hexagonal GaN, Fe atom occupying a Ga lattice site (FeGa), charge 0, spin 5/2, about C3v symmetry, nucleus: N with 3 Ga at 1.94 to 1.95 Å and 1 Fe at 1.96 Å, 1.96 Å from the atom with the most spin, mean of 3 alike by HSE06 -> ¹⁴N isotropic hyperfine coupling constant 4.76 MHz, dipolar hyperfine coupling T of ¹⁴N (A∥ = A_iso + 2T) 1.00 MHz, ¹⁴N nuclear quadrupole coupling constant -0.79 MHz, ηQ 0.05, Voronoi atomic spin population ρ 0.164 electrons, atomic s spin population ρs (PAW sphere) 0.009 electrons
rearranged form of amorphous SiO2 with F, one impact of a neutral 15 eV Ar atom, incident along the normal, aimed at a point 0.1 Å from the middle of the widest gap between the top atoms, on a line that passes 1.84 Å from F 0.5 Å below the top and 1.56 Å from O 1.2 Å below the top, slab at 0 K, depths below the host's highest atom, negative above it by r²SCAN molecular dynamics (remark: one trajectory, not a mean; a learned potential made the glass) -> projectile depth at 53 fs 1.50 angstrom, projectile depth at 63 fs 2.01 angstrom, projectile depth at 72.7 fs 2.36 angstrom, projectile depth at 133.5 fs 2.05 angstrom, projectile depth at 234.5 fs 1.30 angstrom, projectile depth at 354.5 fs 0.30 angstrom
aqueous half-reaction [MoOCl2(H2O)3] + e⁻ ⇌ [MoCl2(OH)2(H2O)2]⁻ by ωB97M-V/SMD//B3LYP-D4 with 12 explicit outer waters (remark: the method's mean absolute error on like measurements is 0.19 V) -> standard electrode potential relative to the standard hydrogen electrode (SHE) -0.33 V
amorphous Al2O3 film surface with an areal OH density of 7.2/nm², reaction [C6H6N]* + MoOF4 → F* + [C6H6N]MoOF3 at a full inhibitor layer of aniline (bound by aniline + OH* → C6H6N* + H2O; 4.5 per nm²), less one molecule per cell,, 1.11 nm² of surface per supercell by HSE06-D3(BJ)//r²SCAN+rVV10 (remark: not checked against measurements; one patch of a glass that a learned potential made; the slab has a lower form) -> ΔE_rxn (separated reactants → separated products) -0.07 eV
monoclinic ZrO2 (P21/c, no. 14), C atom occupying an O lattice site paired with a C atom occupying an O lattice site (CO–CO), charge +4, at a 3-fold site of O, C1 symmetry, local vibrational mode: the 3rd highest of 3 by r2SCAN (remark: its lab check passed, but had no case like this) -> harmonic frequency 946 cm^-1, harmonic wavenumber for ¹²C → ¹³C isotopic substitution at both C sites of the defect 930 cm^-1
Rh (Fm-3m, no. 225), Rh-site La at the energy barrier top for 1/6[11-2] shear on (111) by PBEsol on r²SCAN geometries (remark: not checked against measurements) -> ΔE_seg (site adjacent to the fault plane, nearest position, negative = segregation favored) -0.466 eV
interstitial O in amorphous In-Zn oxide (In:Zn = 2:1), at a site where it rests at charge 0 as a peroxide ion, with O bonded to Zn at 2.08 Å, In at 2.18 Å, In at 2.44 Å, and O bonded to In at 2.26 Å, In at 2.27 Å by r2SCAN (remark: a learned potential made the glass; not checked against measurements, and a related check on crystals missed; one site in one model; includes a lasting rearrangement of the glass) -> trap level Et − Ev (0/2-) 0.26 eV
OH on N's site in free-standing monolayer h-BN by rev-vdW-DF2 (remark: one charge is never the lowest in HSE06 (negative U); such values missed their lab check) -> trap level Et − Ev (2+/+) -1.17 eV, ε(+2/+1) vs. vacuum -7.15 eV, trap level Et − Ev (+/0) -0.54 eV, ε(+1/0) vs. vacuum -6.51 eV